Simulation summary

SnCSi6 (R3m, rhombohedral) by PBE (remark: doubtful) => density of states within about 0.2 eV of the Fermi level 0.089 states/eV per atom
ZrOs (Pm-3m), (110) surface, 7.0 Å film by PBE => density of states within about 0.2 eV of the Fermi level 0.953 states/eV per atom
Ti3Cr2N5(100) surface (C2/m, monoclinic), t_film = 16.7 Å by PBEsol => density of states within about 0.2 eV of the Fermi level 0.329 states/eV per atom, spin polarisation near the Fermi level -19.92 %, largest spin moment on one atom 1.928 μB
ordered CoGe0.4Si0.6(100) surface (C2/m, monoclinic), t_film = 17.9 Å by r2SCAN => density of states within about 0.2 eV of the Fermi level 0.446 states/eV per atom, spin polarisation near the Fermi level -3.00 %, largest spin moment on one atom 0.917 μB
NbMo5, (100)-cut slab, roughly 8 Å in thickness, a {111} face of the cubic parent, outermost molybdenum substituted with tungsten by PBE => density of states within about 0.2 eV of the Fermi level 0.840 states/eV per atom
ordered Hf0.5Zr0.5C(110) surface (P4/mmm, tetragonal), t_film = 4.7 Å by r2SCAN (remark: doubtful) => density of states within about 0.2 eV of the Fermi level 0.066 states/eV per atom
MoPt2-type VPt2 (Immm), (001) surface, 12.6 Å film by r2SCAN+rVV10 => density of states within about 0.2 eV of the Fermi level 1.113 states/eV per atom
L11 PtCu by PBEsol => density of states within about 0.2 eV of the Fermi level 0.425 states/eV per atom, mean Fermi velocity 7.442 10⁵ m/s
NbVCO(11-20) surface (R3m, rhombohedral), t_film = 7.6 Å by r2SCAN => density of states within about 0.2 eV of the Fermi level 0.628 states/eV per atom
PtNiSi2(100) surface (Pmn2_1, orthorhombic), t_film = 5.3 Å by PBE => density of states within about 0.2 eV of the Fermi level 0.465 states/eV per atom
Ga3NPAs (Cm, monoclinic) by vdW-DF-cx => density of states within about 0.2 eV of the Fermi level 0.014 states/eV per atom
Ti2HfCN2(10-10) surface (P-3m1, trigonal), t_film = 5.4 Å by r2SCAN => density of states within about 0.2 eV of the Fermi level 0.464 states/eV per atom